cubic PtCo4Mo (F-43m) by DFT-r2SCAN -> mass per unit volume 11.9 g/cm³
rhombohedral calcium zirconate (R-3) by DFT-HSE06 -> calculated minimum direct energy gap 6.56 eV, bandgap calculated with spin–orbit coupling (SOC) 6.53 eV